Computed values

Compound	Symmetry	System	Method	Remark	Result
bare α-quartz SiO2(0001), closed by siloxane bridges	-	band of the rock of CH3 bonded to Si (mixed with the antisymmetric Si-C stretch of CH3 bonded to Si; the 3rd highest in wavenumber of 3 such; 2 modes per cell) at the reacting site after the step SiMe3(NMe2) → SiMe3* + NMe2*, 1.4 nm² cell	r2SCAN+rVV10	such values missed their lab check in r2SCAN+rVV10; the product may have lower forms	position of the band's lowest-lying mode in the harmonic approximation 660 cm⁻¹; harmonic vibrational frequency of the band's highest mode 692 cm⁻¹
product complex for the gas-phase ligand-exchange reaction GaH(C2H5)2 + AlH3 → GaH2(C2H5) + AlH2(C2H5)	-	spin singlet	ωB97M-V//ωB97X-D3(BJ)	not checked against measurements	H(298 K) − ΣH(free reactants, 298 K) -133.1 kJ/mol
H-terminated Si0.5Ge0.5(100)-(2×1) (one H per dimer atom)	-	C atom (in C6H18AlN3; bonded to 3 H and N; C-N 1.49 Å; one of 2 alike) of reacted Al(NMe2)3 (inserted into a surface Ge-Si bond), coverage 0.82 × 10¹⁴ cm⁻²	r2SCAN ΔSCF on r2SCAN+rVV10 geometries	not checked against measurements; one random arrangement of the alloy; other products may be lower	C 1s XPS chemical shift from C bound to 3 H and one N in gas-phase Al[N(CH3)2]3 -0.43 eV; initial-state part of the C 1s shift (relative to C bonded to 3 H and N in gaseous Al(NMe2)3) 1.30 eV; final-state (screening) part of the C 1s shift (relative to C bonded to 3 H and N in gaseous Al(NMe2)3) -1.73 eV
anatase-phase TiO2 with 1 Ti replaced by Sb and 1 O replaced by N in a cell of 16 formula units	-	most stable of the configurations tested, unstressed	r2SCAN+rVV10	this method missed its lab check; these methods wrongly put other TiO2 phases below rutile	energy difference ΔE relative to the rutile structure 12.8 meV per formula unit
alpha-aluminum(III) oxide	R-3c, rhombohedral	Li(Al), spin-polarized, total moment 1 μB at charge state +1 and 0 μB at charge state 0	hybrid DFT (HSE06)	from an extrapolated curve; such values missed their lab check	relaxation energy in charge state +1, from the equilibrium geometry of charge state 0 1.22 eV; dimensionless Huang–Rhys coupling constant S for the defect relaxing in charge state +1 from its charge 0 geometry 18
titanium monosilicide (TiSi)	Pnma, orthorhombic	vacancy-assisted Be migration, substituting for Si, with an Si vacancy partner, cell setting b < c < a	DFT (r2SCAN)	not checked against measurements; activation energies built on it missed their lab check	migration energy along [010] 2.83 eV; upper-bound activation energy for migration in three dimensions 3.41 eV; maximum saddle-point energy of the dopant-moving jumps, with the lowest dopant–vacancy pair as zero 1.53 eV
the reaction HCOOH* → COOH* + H* on Ru(10-15) precovered with 8.9 O per nm²	-	1.35 nm² cell	r2SCAN+rVV10//rev-vdW-DF2	the same calculation in rev-vdW-DF2 missed its lab check on clean surfaces' barriers; the layer rearranges into a higher form than its reference, and a lower one may exist; the search may have missed a lower arrangement of the layer; any barrier to entering the layer is left out	ETS relative to the gas-phase reactant -0.08 eV
2H-WS2	P63/mmc	C on S's site next to N on S's site, 2H polytype, at the measured lattice, charge -1, C3v symmetry, local vibrational mode: the 2nd highest of 4, shared by the defect's C and N	hybrid DFT (HSE06)	-	harmonic wavenumber 710 cm⁻¹